1. AgPdCaSi2(100) surface (space group I-4m2), 6.3 Å film: r²SCAN+D3(BJ) (remark: doubtful) density of states within about 0.2 eV of the Fermi level 0.595 states/eV per atom